Calculated properties

a neutral Ne atom interacting with a neutral Sb atom in vacuum (lowest electronic state found, spin-unrestricted) was studied in scalar-relativistic r2SCAN, where its expectation value of the total spin-squared operator S² at r = 1.1 Å equals 0.76, its expectation value of the total spin-squared operator S² at r = 1.2 Å equals 0.76, its expectation value of the total spin-squared operator S² at r = 1.3 Å equals 0.76, its expectation value of the total spin-squared operator S² at r = 1.4 Å equals 0.76, its expectation value of the total spin-squared operator S² at r = 1.5 Å equals 0.76 and its expectation value of the total spin-squared operator S² at r = 1.6 Å equals 0.76.

Within scalar-relativistic r2SCAN, a neutral C atom interacting with a neutral Sn atom in vacuum (lowest electronic state found, spin-unrestricted) is found to have an expectation value of the total spin-squared operator S² at r = 1 Å of 0.00, an expectation value of the total spin-squared operator S² at r = 1.1 Å of 0.00, an expectation value of the total spin-squared operator S² at r = 1.2 Å of 0.00, an expectation value of the total spin-squared operator S² at r = 1.3 Å of 0.00, an expectation value of the total spin-squared operator S² at r = 1.4 Å of 0.00 and an expectation value of the total spin-squared operator S² at r = 1.5 Å of 0.00.

an isolated pair of neutral Br atoms (lowest electronic state found, spin-unrestricted) was studied in scalar-relativistic r2SCAN, where its expectation value of the total spin-squared operator S² at r = 1.3 Å equals 0.00, its expectation value of the total spin-squared operator S² at r = 1.4 Å equals 0.00, its expectation value of the total spin-squared operator S² at r = 1.5 Å equals 0.00, its expectation value of the total spin-squared operator S² at r = 1.6 Å equals 0.00, its expectation value of the total spin-squared operator S² at r = 1.8 Å equals 0.00 and its expectation value of the total spin-squared operator S² at r = 2 Å equals 0.00.

Within scalar-relativistic r2SCAN, a neutral Zn atom interacting with a neutral Nb atom in vacuum (lowest electronic state found, spin-unrestricted) is found to have an expectation value of the total spin-squared operator S² at r = 2.2 Å of 8.79, an expectation value of the total spin-squared operator S² at r = 2.4 Å of 8.77 and an expectation value of the total spin-squared operator S² at r = 2.6 Å of 8.76.

Within scalar-relativistic r2SCAN, a neutral H atom interacting with a neutral Si atom in vacuum (lowest electronic state found, spin-unrestricted) is found to have an expectation value of the total spin-squared operator S² at r = 0.25 Å of 3.75, an expectation value of the total spin-squared operator S² at r = 0.3 Å of 3.75, an expectation value of the total spin-squared operator S² at r = 0.35 Å of 3.75, an expectation value of the total spin-squared operator S² at r = 0.4 Å of 3.75, an expectation value of the total spin-squared operator S² at r = 0.45 Å of 3.75 and an expectation value of the total spin-squared operator S² at r = 0.5 Å of 3.75.

Within scalar-relativistic r2SCAN, an isolated pair of neutral Sc and Ba atoms (lowest electronic state found, spin-unrestricted) is found to have an expectation value of the total spin-squared operator S² at r = 0.25 Å of 0.76, an expectation value of the total spin-squared operator S² at r = 0.3 Å of 0.90, an expectation value of the total spin-squared operator S² at r = 0.35 Å of 3.76, an expectation value of the total spin-squared operator S² at r = 0.4 Å of 1.76, an expectation value of the total spin-squared operator S² at r = 0.45 Å of 3.76 and an expectation value of the total spin-squared operator S² at r = 0.5 Å of 3.75.

an isolated pair of neutral H and La atoms (lowest electronic state found, spin-unrestricted) was studied in scalar-relativistic r2SCAN, where its expectation value of the total spin-squared operator S² at r = 0.6 Å equals 0.47, its expectation value of the total spin-squared operator S² at r = 0.7 Å equals 0.19, its expectation value of the total spin-squared operator S² at r = 0.8 Å equals 0.00, its expectation value of the total spin-squared operator S² at r = 0.9 Å equals 0.00, its expectation value of the total spin-squared operator S² at r = 1 Å equals 0.00 and its expectation value of the total spin-squared operator S² at r = 1.1 Å equals 0.00.

a neutral Ge atom interacting with a neutral Kr atom in vacuum (lowest electronic state found, spin-unrestricted) was studied in scalar-relativistic r2SCAN, where its expectation value of the total spin-squared operator S² at r = 1.2 Å equals 2.01, its expectation value of the total spin-squared operator S² at r = 1.3 Å equals 2.01, its expectation value of the total spin-squared operator S² at r = 1.4 Å equals 2.01, its expectation value of the total spin-squared operator S² at r = 1.5 Å equals 2.01, its expectation value of the total spin-squared operator S² at r = 1.6 Å equals 2.01 and its expectation value of the total spin-squared operator S² at r = 1.8 Å equals 2.01.

Within scalar-relativistic r2SCAN, an isolated pair of neutral Ca and Nb atoms (lowest electronic state found, spin-unrestricted) is found to have an expectation value of the total spin-squared operator S² at r = 1.2 Å of 3.76, an expectation value of the total spin-squared operator S² at r = 1.3 Å of 3.76, an expectation value of the total spin-squared operator S² at r = 1.4 Å of 3.77, an expectation value of the total spin-squared operator S² at r = 1.5 Å of 3.77, an expectation value of the total spin-squared operator S² at r = 1.6 Å of 3.78 and an expectation value of the total spin-squared operator S² at r = 1.8 Å of 8.80.

a neutral H atom interacting with a neutral Bi atom in vacuum (lowest electronic state found, spin-unrestricted) was studied in scalar-relativistic r2SCAN, where its expectation value of the total spin-squared operator S² at r = 0.07 Å equals 2.01, its expectation value of the total spin-squared operator S² at r = 0.1 Å equals 2.01, its expectation value of the total spin-squared operator S² at r = 0.125 Å equals 2.01, its expectation value of the total spin-squared operator S² at r = 0.15 Å equals 2.01, its expectation value of the total spin-squared operator S² at r = 0.2 Å equals 2.01 and its expectation value of the total spin-squared operator S² at r = 0.25 Å equals 2.01.

a neutral Li atom interacting with a neutral Lu atom in vacuum (lowest electronic state found, spin-unrestricted) was studied in scalar-relativistic r2SCAN, where its expectation value of the total spin-squared operator S² at r = 0.4 Å equals 2.02, its expectation value of the total spin-squared operator S² at r = 0.45 Å equals 2.02, its expectation value of the total spin-squared operator S² at r = 0.5 Å equals 2.01, its expectation value of the total spin-squared operator S² at r = 0.6 Å equals 2.01, its expectation value of the total spin-squared operator S² at r = 0.7 Å equals 2.01 and its expectation value of the total spin-squared operator S² at r = 0.8 Å equals 2.01.

a neutral V atom interacting with a neutral Mn atom in vacuum (lowest electronic state found, spin-unrestricted) was studied in scalar-relativistic r2SCAN, where its expectation value of the total spin-squared operator S² at r = 1.1 Å equals 0.00, its expectation value of the total spin-squared operator S² at r = 1.2 Å equals 0.12, its expectation value of the total spin-squared operator S² at r = 1.3 Å equals 0.16, its expectation value of the total spin-squared operator S² at r = 1.4 Å equals 0.17, its expectation value of the total spin-squared operator S² at r = 1.5 Å equals 0.79 and its expectation value of the total spin-squared operator S² at r = 1.6 Å equals 1.58.

an isolated pair of neutral Ca and Mo atoms (lowest electronic state found, spin-unrestricted) was studied in scalar-relativistic r2SCAN, where its expectation value of the total spin-squared operator S² at r = 2 Å equals 6.21, its expectation value of the total spin-squared operator S² at r = 2.2 Å equals 6.42, its expectation value of the total spin-squared operator S² at r = 2.4 Å equals 6.54, its expectation value of the total spin-squared operator S² at r = 2.6 Å equals 12.03 and its expectation value of the total spin-squared operator S² at r = 2.8 Å equals 12.03.

an isolated pair of neutral Rb and Au atoms (lowest electronic state found, spin-unrestricted) was studied in scalar-relativistic r2SCAN, where its expectation value of the total spin-squared operator S² at r = 0.35 Å equals 6.02, its expectation value of the total spin-squared operator S² at r = 0.4 Å equals 6.02, its expectation value of the total spin-squared operator S² at r = 0.45 Å equals 1.01, its expectation value of the total spin-squared operator S² at r = 0.5 Å equals 2.01, its expectation value of the total spin-squared operator S² at r = 0.6 Å equals 2.01 and its expectation value of the total spin-squared operator S² at r = 0.7 Å equals 2.01.

a neutral O atom interacting with a neutral Hg atom in vacuum (lowest electronic state found, spin-unrestricted) was studied in scalar-relativistic r2SCAN, where its expectation value of the total spin-squared operator S² at r = 0.5 Å equals 0.00, its expectation value of the total spin-squared operator S² at r = 0.6 Å equals 0.00, its expectation value of the total spin-squared operator S² at r = 0.7 Å equals 0.00, its expectation value of the total spin-squared operator S² at r = 0.8 Å equals 0.00, its expectation value of the total spin-squared operator S² at r = 0.9 Å equals 0.00 and its expectation value of the total spin-squared operator S² at r = 1 Å equals 0.00.

a neutral Ne atom interacting with a neutral Ga atom in vacuum (lowest electronic state found, spin-unrestricted) was studied in scalar-relativistic r2SCAN, where its expectation value of the total spin-squared operator S² at r = 0.15 Å equals 0.76, its expectation value of the total spin-squared operator S² at r = 0.2 Å equals 0.76, its expectation value of the total spin-squared operator S² at r = 0.25 Å equals 3.75, its expectation value of the total spin-squared operator S² at r = 0.3 Å equals 0.75, its expectation value of the total spin-squared operator S² at r = 0.35 Å equals 0.75 and its expectation value of the total spin-squared operator S² at r = 0.4 Å equals 0.75.

Within scalar-relativistic r2SCAN, a neutral Sn atom interacting with a neutral Te atom in vacuum (lowest electronic state found, spin-unrestricted) is found to have an expectation value of the total spin-squared operator S² at r = 2.4 Å of 0.00.

Within scalar-relativistic r2SCAN, a neutral Mn atom interacting with a neutral Xe atom in vacuum (lowest electronic state found, spin-unrestricted) is found to have an expectation value of the total spin-squared operator S² at r = 0.7 Å of 0.75, an expectation value of the total spin-squared operator S² at r = 0.8 Å of 0.76, an expectation value of the total spin-squared operator S² at r = 0.9 Å of 0.76, an expectation value of the total spin-squared operator S² at r = 1 Å of 0.75, an expectation value of the total spin-squared operator S² at r = 1.1 Å of 0.78 and an expectation value of the total spin-squared operator S² at r = 1.2 Å of 3.76.

a neutral O atom interacting with a neutral Pt atom in vacuum (lowest electronic state found, spin-unrestricted) was studied in scalar-relativistic r2SCAN, where its expectation value of the total spin-squared operator S² at r = 0.2 Å equals 0.00, its expectation value of the total spin-squared operator S² at r = 0.25 Å equals 0.00, its expectation value of the total spin-squared operator S² at r = 0.3 Å equals 0.00, its expectation value of the total spin-squared operator S² at r = 0.35 Å equals 2.01, its expectation value of the total spin-squared operator S² at r = 0.4 Å equals 2.01 and its expectation value of the total spin-squared operator S² at r = 0.45 Å equals 2.01.

a neutral Be atom interacting with a neutral Mn atom in vacuum (lowest electronic state found, spin-unrestricted) was studied in scalar-relativistic r2SCAN, where its expectation value of the total spin-squared operator S² at r = 0.35 Å equals 0.75, its expectation value of the total spin-squared operator S² at r = 0.4 Å equals 0.75, its expectation value of the total spin-squared operator S² at r = 0.45 Å equals 0.75, its expectation value of the total spin-squared operator S² at r = 0.5 Å equals 0.75, its expectation value of the total spin-squared operator S² at r = 0.6 Å equals 0.75 and its expectation value of the total spin-squared operator S² at r = 0.7 Å equals 0.75.

Within scalar-relativistic r2SCAN, an isolated pair of neutral Al and K atoms (lowest electronic state found, spin-unrestricted) is found to have an expectation value of the total spin-squared operator S² at r = 2.6 Å of 2.02 and an expectation value of the total spin-squared operator S² at r = 2.8 Å of 2.01.

Within scalar-relativistic r2SCAN, a neutral In atom interacting with a neutral Sn atom in vacuum (lowest electronic state found, spin-unrestricted) is found to have an expectation value of the total spin-squared operator S² at r = 0.8 Å of 0.76, an expectation value of the total spin-squared operator S² at r = 0.9 Å of 0.75, an expectation value of the total spin-squared operator S² at r = 1 Å of 0.76, an expectation value of the total spin-squared operator S² at r = 1.1 Å of 0.76, an expectation value of the total spin-squared operator S² at r = 1.2 Å of 0.76 and an expectation value of the total spin-squared operator S² at r = 1.3 Å of 0.76.

Within scalar-relativistic r2SCAN, a neutral P atom interacting with a neutral Ru atom in vacuum (lowest electronic state found, spin-unrestricted) is found to have an expectation value of the total spin-squared operator S² at r = 1.1 Å of 0.76, an expectation value of the total spin-squared operator S² at r = 1.2 Å of 0.76, an expectation value of the total spin-squared operator S² at r = 1.3 Å of 0.76, an expectation value of the total spin-squared operator S² at r = 1.4 Å of 0.76, an expectation value of the total spin-squared operator S² at r = 1.5 Å of 0.76 and an expectation value of the total spin-squared operator S² at r = 1.6 Å of 0.76.

a neutral Co atom interacting with a neutral In atom in vacuum (lowest electronic state found, spin-unrestricted) was studied in scalar-relativistic r2SCAN, where its expectation value of the total spin-squared operator S² at r = 0.3 Å equals 1.00, its expectation value of the total spin-squared operator S² at r = 0.35 Å equals 2.01, its expectation value of the total spin-squared operator S² at r = 0.4 Å equals 2.07, its expectation value of the total spin-squared operator S² at r = 0.45 Å equals 2.56, its expectation value of the total spin-squared operator S² at r = 0.5 Å equals 0.00 and its expectation value of the total spin-squared operator S² at r = 0.6 Å equals 0.00.

Within scalar-relativistic r2SCAN, a neutral S atom interacting with a neutral Rb atom in vacuum (lowest electronic state found, spin-unrestricted) is found to have an expectation value of the total spin-squared operator S² at r = 0.5 Å of 3.76, an expectation value of the total spin-squared operator S² at r = 0.6 Å of 3.76, an expectation value of the total spin-squared operator S² at r = 0.7 Å of 3.76, an expectation value of the total spin-squared operator S² at r = 0.8 Å of 3.76, an expectation value of the total spin-squared operator S² at r = 0.9 Å of 0.75 and an expectation value of the total spin-squared operator S² at r = 1 Å of 0.75.

a neutral Sr atom interacting with a neutral In atom in vacuum (lowest electronic state found, spin-unrestricted) was studied in scalar-relativistic r2SCAN, where its expectation value of the total spin-squared operator S² at r = 0.7 Å equals 3.77, its expectation value of the total spin-squared operator S² at r = 0.8 Å equals 0.77, its expectation value of the total spin-squared operator S² at r = 0.9 Å equals 0.76, its expectation value of the total spin-squared operator S² at r = 1 Å equals 0.76, its expectation value of the total spin-squared operator S² at r = 1.1 Å equals 0.76 and its expectation value of the total spin-squared operator S² at r = 1.2 Å equals 0.76.

a neutral Ti atom interacting with a neutral Pd atom in vacuum (lowest electronic state found, spin-unrestricted) was studied in scalar-relativistic r2SCAN, where its expectation value of the total spin-squared operator S² at r = 0.25 Å equals 0.00, its expectation value of the total spin-squared operator S² at r = 0.3 Å equals 0.00, its expectation value of the total spin-squared operator S² at r = 0.35 Å equals 0.00, its expectation value of the total spin-squared operator S² at r = 0.4 Å equals 0.00, its expectation value of the total spin-squared operator S² at r = 0.45 Å equals 0.00 and its expectation value of the total spin-squared operator S² at r = 0.5 Å equals 2.01.

Within scalar-relativistic r2SCAN, a free pair of neutral gallium atoms (lowest electronic state found, spin-unrestricted) is found to have an expectation value of the total spin-squared operator S² at r = 0.25 Å of 0.00, an expectation value of the total spin-squared operator S² at r = 0.3 Å of 0.00, an expectation value of the total spin-squared operator S² at r = 0.35 Å of 2.00, an expectation value of the total spin-squared operator S² at r = 0.4 Å of 2.00, an expectation value of the total spin-squared operator S² at r = 0.45 Å of 2.00 and an expectation value of the total spin-squared operator S² at r = 0.5 Å of 0.00.

a neutral He atom interacting with a neutral Ga atom in vacuum (lowest electronic state found, spin-unrestricted) was studied in scalar-relativistic r2SCAN, where its expectation value of the total spin-squared operator S² at r = 0.7 Å equals 0.76, its expectation value of the total spin-squared operator S² at r = 0.8 Å equals 0.76, its expectation value of the total spin-squared operator S² at r = 0.9 Å equals 0.76, its expectation value of the total spin-squared operator S² at r = 1 Å equals 0.76, its expectation value of the total spin-squared operator S² at r = 1.1 Å equals 0.76 and its expectation value of the total spin-squared operator S² at r = 1.2 Å equals 0.76.

a neutral K atom interacting with a neutral Ti atom in vacuum (lowest electronic state found, spin-unrestricted) was studied in scalar-relativistic r2SCAN, where its expectation value of the total spin-squared operator S² at r = 1.8 Å equals 3.78, its expectation value of the total spin-squared operator S² at r = 2 Å equals 3.80, its expectation value of the total spin-squared operator S² at r = 2.2 Å equals 3.81, its expectation value of the total spin-squared operator S² at r = 2.4 Å equals 3.82, its expectation value of the total spin-squared operator S² at r = 2.6 Å equals 3.82 and its expectation value of the total spin-squared operator S² at r = 2.8 Å equals 3.83.

Within scalar-relativistic r2SCAN, a neutral Mo atom interacting with a neutral Pb atom in vacuum (lowest electronic state found, spin-unrestricted) is found to have an expectation value of the total spin-squared operator S² at r = 0.4 Å of 2.01, an expectation value of the total spin-squared operator S² at r = 0.45 Å of 6.00, an expectation value of the total spin-squared operator S² at r = 0.5 Å of 2.47, an expectation value of the total spin-squared operator S² at r = 0.6 Å of 0.00, an expectation value of the total spin-squared operator S² at r = 0.7 Å of 0.00 and an expectation value of the total spin-squared operator S² at r = 0.8 Å of 0.00.

a neutral K atom interacting with a neutral La atom in vacuum (lowest electronic state found, spin-unrestricted) was studied in scalar-relativistic r2SCAN, where its expectation value of the total spin-squared operator S² at r = 1.2 Å equals 6.05, its expectation value of the total spin-squared operator S² at r = 1.3 Å equals 6.01, its expectation value of the total spin-squared operator S² at r = 1.4 Å equals 6.01, its expectation value of the total spin-squared operator S² at r = 1.5 Å equals 1.01, its expectation value of the total spin-squared operator S² at r = 1.6 Å equals 2.26 and its expectation value of the total spin-squared operator S² at r = 1.8 Å equals 2.20.